Simulation summary

Formula & Symmetry & System & Functional & Remark & Result \\
\hline
Si & Fd$\bar{3}$m & ordered alloy with Mg on 1 of 16 Si sites, cell formula Si$_{15}$Mg, SG F$\bar{4}$3m, charge 0, tensile axis [111], other σ$_{ij}$ = 0 & r²SCAN & - & shortest Si-Si distance (among the unstrained crystal's neighbours, at the highest stress) 2.32 Å; longest Si-Si distance (among the unstrained crystal's neighbours, at the highest stress) 2.87 Å; shortest Si-Mg distance (among the unstrained crystal's neighbours, at the highest stress) 2.62 Å; longest Si-Mg distance (among the unstrained crystal's neighbours, at the highest stress) 2.72 Å \\
non-crystalline In-Ga oxide of metal composition In:Ga = 1:1 & - & Ga atom (bonded to 5 O; to 4 O without the defect; 2.78 Å from the defect) at an O vacancy (charge +2; the missing O was bonded to 2 In and 1 Ga; nearest metals In at 2.2 Å, In at 2.4 Å, Ga at 2.8 Å, Ga at 3.1 Å and Ga at 3.4 Å) & r²SCAN & not checked against measurements; a learned potential made the glass; includes a lasting rearrangement of the glass; without the cell's charged background, about 0.2 eV higher per unit of positive charge; with the core hole its sign may differ & initial-state Ga 1s binding-energy shift (relative to its element's mean in the defect-free film) 0.05 eV; initial-state Ga 1s binding-energy shift (relative to the same atom without the defect) 0.02 eV \\
dissociation of gaseous ZrOF⁺ into ZrF and O⁺ & - & - & ωB97M-V//ωB97X-D3(BJ) & not checked against measurements; a ground state's spin is unsure & dissociation energy at 0 K 14.21 eV \\
adsorbate-free Ru(0001) & - & band of the S-C stretch of CH2 bonded to C and S (mixed with the skeletal bend at Ru bonded to 9 Ru and S; one mode per cell) at the reacting site after the step EtSH → SEt* + H* (EtSH dissociates at a bond to H), simulation cell of 1.0 nm² & PBEsol & the product may have lower forms & mean length of the stretching bonds 1.834 Å \\
SiMe3(NHSiMe3) adsorbed on amorphous SiO2 with 4.1 OH per nm² & - & coverage 0.69 × 10¹⁴ cm⁻², molecular state & r²SCAN+rVV10 & one small patch, and a learned potential made the glass; the surface is metastable, as it has a lower form & shortest hydrogen bond (O-H···N, from the surface's H to the acceptor) 1.70 Å; largest change in Si-N bond length on adsorption 0.043 Å; largest change in Si-C bond length on adsorption -0.011 Å; largest change in N-H bond length on adsorption 0.011 Å \\
a-Si$_{3}$N$_{4}$ slab terminated by NH$_{2}$ (4.3 nm⁻²) and NH (4.3 nm⁻²) & - & reaction N-H* + SiH3(NSi2H6) → N-SiH3* + disilazane, 10 Pa gas pressure, 1.16 nm² cell & transition-state theory on rev-vdW-DF2//r²SCAN+rVV10 & this method missed its lab check on sticking probabilities; its edge-sharing tetrahedra may be unusually reactive; one patch of a glass that a learned potential made; the slab has a lower form; with estimated vibrations & log10 of the rate constant of the reaction from the adsorbed state in s⁻¹ (250 °C) 3.2 \\
gaseous COBr & - & name: bromooxocarbon & binary-encounter-Bethe (BEB) theory on Hartree-Fock orbitals with an ωB97M-V threshold & not checked against measurements & total electron-impact ionization cross section at 12 eV 0.141 Å²; total electron-impact ionization cross section at 15 eV 0.961 Å²; total electron-impact ionization cross section at 20 eV 2.30 Å²; total electron-impact ionization cross section at 30 eV 4.35 Å²; total electron-impact ionization cross section at 50 eV 6.08 Å²; total electron-impact ionization cross section at 70 eV 6.47 Å² \\
amorphous In-Ga-Zn oxide (In:Ga:Zn = 4:1:1) & - & O atom (neighbours Ga at 1.80 Å (which has 3 O), Zn at 1.95 Å (4 O), In at 2.19 Å (6 O); 1.92 Å from the defect) at an O vacancy holding one H (charge 0; as H on metal; the missing O was bonded to 2 In, 1 Ga and 1 Zn; nearest metals Zn at 2.0 Å, In at 2.3 Å, In at 2.3 Å, Ga at 2.3 Å and Ga at 3.3 Å) & LAK on r²SCAN geometries & not checked against measurements; a learned potential made the glass; it may ionize in a larger cell; this form is never the stable one in HSE06 & isotropic ¹⁷O hyperfine coupling -52.5 MHz; principal ¹⁷O hyperfine value (smallest in size) -40.5 MHz; principal ¹⁷O hyperfine value (middle in size) -40.9 MHz; principal ¹⁷O hyperfine value (largest in size) -76.1 MHz \\
non-crystalline InGaZnO$_{4}$ formed by cooling at 270 kelvin per picosecond & - & Zn atom (bonded to 4 O; 2.33 Å from the defect) at interstitial H (charge +1; as a hydroxyl; nearest metals Zn at 2.3 Å, In at 2.5 Å, Zn at 2.8 Å, In at 2.9 Å and Zn at 3.1 Å) & r²SCAN & not checked against measurements; a learned potential made the glass; without the cell's charged background, about 0.2 eV higher per unit of positive charge; with the core hole its sign may differ & initial-state Zn 1s binding-energy shift (relative to its element's mean in the defect-free film) -0.02 eV; initial-state Zn 1s binding-energy shift (relative to the same atom without the defect) 0.11 eV \\
Rh(C2H4)Cp adsorbed on Si-terminated MnP-type RhSi(011) (axes b < a < c) & - & - & RPBE//rev-vdW-DF2 & the same calculation in rev-vdW-DF2 missed its lab check & formation energy (against Rh(s), CH4(g) and H2(g)) 8.40 eV \\
unsupported 6-cation-layer (100) slab cleaved from ferroelectric o-HfO$_{2}$ (Pca21) & - & polar c direction, relaxed lateral lattice parameters, as-cut area basis, both faces bare & r²SCAN+rVV10 & not checked against measurements & energy of the crystal that it was cut from relative to the bulk monoclinic (P21/c) phase 44.8 meV per cation \\
gas-phase dissociative electron attachment e⁻ + SiH2(iBu) → SiH(iBu) + H⁻ & - & - & ωB97M-V//ωB97X-D3(BJ) & not checked against measurements & thermochemical threshold energy at 0 K 1.98 eV \\
gaseous CFClI & - & name: chlorofluoroiodomethyl radical & ωB97M-V//ωB97X-D3(BJ) & - & I 5p share of the extra electron's orbital in the relaxed anion 34 %; C 2p share of the extra electron's orbital in the relaxed anion 28 %; C 2s share of the extra electron's orbital in the relaxed anion 18 %; Cl 3p share of the extra electron's orbital in the relaxed anion 11 %; F 2p share of the extra electron's orbital in the relaxed anion 6 %; root-mean-square radius of the extra electron's orbital in the relaxed anion 2.0 Å \\
Cr-doped m-ZrO$_{2}$ (P21/c), 12.5 cat% Cr, with 3.12% compensating O vacancies & - & fully relaxed Zr$_{28}$Cr$_{4}$O$_{62}$ supercell, one special quasi-random structure & PBEsol & not checked against measurements & mean optical permittivity 5.55 \\
breaking of the Si-O bond in a cluster model of SiO$_{2}$, Si(OSiH$_{3}$)$_{2}$F-OSiH$_{3}$, on reaction with H$_{3}$PO$_{4}$ in the aqueous phase & - & 3 additional explicit water molecules, 1 M etchant, associative mechanism & ωB97M-V/C-PCM//B3LYP-D4 & this method missed its lab check; in ωB97M-V/SMD it lies below a neighboring minimum, so is no barrier from that side & Gibbs energy of the second transition state relative to the separated reactants (H transfer, 25 °C) 62.7 kJ/mol; Gibbs energy of the third transition state relative to the separated reactants (Si-O breaks, 25 °C) 61.7 kJ/mol \\
C₃-back-bonded Si dangling bond near the polar-face interfaces of nitrided SiO$_{2}$ with 4H-SiC & - & 0.7 Å into the 4H-SiC from interface 1, the Si face, (0001), of 4H-SiC against nitrided SiO2, total charge 0, reaction: Si• + HF → Si-F + H & r²SCAN & one path at one site in one model; the reactants have a lower arrangement; the products have a lower arrangement; only H's modes are counted; not checked against measurements & zero-point correction to the forward barrier (with hydrogen) -0.180 eV; zero-point correction to the forward barrier (with deuterium) -0.128 eV; zero-point correction to the reverse barrier (with hydrogen) 0.004 eV; zero-point correction to the reverse barrier (with deuterium) 0.003 eV; zero-point correction to the reaction energy (with hydrogen) -0.184 eV; zero-point correction to the reaction energy (with deuterium) -0.130 eV \\